Calculated properties

Q: What does HISS give for AlPt (space group Pmma) (on the lattice of CoPt)?
A: The density of states within about 0.4 eV of the Fermi energy is 0.230 states/eV per atom.

Q: What does r²SCAN give for Pb3GeO6 (space group R-3)?
A: The computed direct gap Eg,dir is 1.405 eV.

Q: What does DD-r²SCANH give for KLa2TaS4O2 (space group P-1)?
A: The computed bandgap is 2.88 eV.

Q: What does PET-OMat-S (machine-learned potential) give for V2TaSn (space group Cmcm) (-2.25% biaxial strain parallel to (001), zero out-of-plane strain)?
A: The lowest Γ-point phonon frequency excluding acoustic modes (imaginary reported as negative) is 91.36 1/cm.

Task: estimate the r²SCAN result for Zn4Hg2Se2TeS3 (space group C2).
Answer: transverse sound velocity vt of the polycrystalline aggregate 1.964 km s⁻¹ and elastic-constant Debye temperature TD 227.2 K

Q: What does r²SCAN give for ordered AlAs0.5Sb0.5 (space group R3m) (-0.5% strain applied along the [11-20] axis)?
A: The a is 4.192 Å, the lattice constant c is 20.61 Å, the density is 3.994 g cm⁻³, the mean nearest-neighbour distance is 2.517 Å, the distance from arsenic to the closest atom in its first coordination shell is 2.464 Å and the distance from As to its farthest first-shell neighbor is 2.532 Å.

Q: What does HSE give for A15 V3Al (+0.75% strain applied along the [110] axis)?
A: The magnetic moment per atom is 0.49 μB/atom.

Q: What does LDA give for platinum disulfide (PtS2) (space group Fd-3m)?
A: The computed direct gap Eg,dir is 1.291 eV.

Task: estimate the GGA-PBEsol result for Zr2Ir (space group I4/mcm) ([100]–[001] shear strain: +1.5%).
Answer: lowest Γ-point phonon frequency excluding acoustic modes (imaginary reported as negative) 73.40 1/cm

Q: What does r²SCAN give for NaSe (space group R3m) (on the lattice of NaS)?
A: The computed direct gap Eg,dir is 0.645 eV.

Q: What does MACE-MPA-0 (machine-learned potential) give for ZrPd2Au (space group I4/mmm)?
A: The elastic stiffness constant C44 is 101.2 GPa, the Poisson's ratio (Hill) is 0.320, the polycrystalline longitudinal elastic wave velocity vl is 4.774 km s⁻¹, the transverse sound velocity vt of the polycrystalline aggregate is 2.457 km s⁻¹ and the elastic-constant Debye temperature TD is 318.4 K.

Q: What does HLE17 give for Rb2CaPbO4 (space group P2/m)?
A: The computed bandgap is 1.72 eV.

Task: estimate the r²SCAN result for Hf3GeC (space group Cmcm) (with the lattice vectors of Hf3SiC) (remark: without LO-TO splitting).
Answer: ω_max(Γ) 641 1/cm

Q: What does PBEsol on HSE06 bands + spin-orbit coupling give for Al3P2As (space group P3m1)?
A: The orientation-averaged electron mobility at 300 K is 496.6 cm²/Vs, the μe in the basal plane at 300 K is 500.4 cm²/Vs, the electron mobility (∥ c, 300 K) is 489.0 cm²/Vs, the p-type carrier mobility at 300 K (orientational average) is 147.7 cm²/Vs, the μh,ab (300 K) is 210.2 cm²/Vs and the c-axis μp at 300 K is 22.66 cm²/Vs.

Q: What does evGW@r²SCAN give for HfSi5C6 (space group R3)?
A: The computed bandgap is 2.34 eV.

Q: What does r²SCAN give for CsRbSbF5 (space group Amm2) (biaxially strained by -1.6% in the (100) plane)?
A: The a is 7.063 Å, the cell length b is 6.452 Å, the lattice constant c is 13.93 Å, the density is 4.553 g cm⁻³, the mean nearest-neighbour distance is 2.269 Å and the distance from rubidium to the closest atom in its first coordination shell is 2.819 Å.

Task: estimate the optB88-vdW result for PtGeS2Se (space group C2/m).
Answer: formation energy from the elements -0.41 eV/atom

Q: What does GGA-PBEsol give for MgCd2ZnSe4 (space group Pm) (remark: doubtful)?
A: The one-third of the trace of the high-frequency dielectric tensor is 6.686 and the long-wavelength refractive index n∞ averaged over polarisation directions is 2.586.

Q: What does PBEsol+DMFT give for Y3IrNi2 (space group P4/mmm)?
A: The largest persistent d-electron local moment in the paramagnet is 0.064 μ_B, the maximum short-time (τ = 0) d-shell moment is 0.993 μ_B and the quasiparticle mass renormalization is 1.121.

Task: estimate the PET-OMat-S (machine-learned potential) result for Cd3Hg2Se5 (space group R3m) (-0.5% biaxial strain in the (10-10) plane).
Answer: strain energy Es 0.282 meV atom⁻¹ and mean in-plane stress (negative in compression) -0.309 GPa

Task: estimate the GGA-PBEsol result for CuHg2GaTe4 (space group Cm).
Answer: formation energy from the elements -0.15 eV/atom

Q: What does GGA-PBEsol give for Bi2GeO5 (space group Cmc2_1)?
A: The formation energy from the elements is -1.47 eV/atom.

Task: estimate the MACE-MPA-0 (machine-learned potential) result for Ti3RuCu4 (space group P4/mmm).
Answer: incompressibility 153 GPa

Task: estimate the DD-r²SCANH result for Cs5AuO2Se (space group P4/mmm).
Answer: computed direct gap Eg,dir 3.518 eV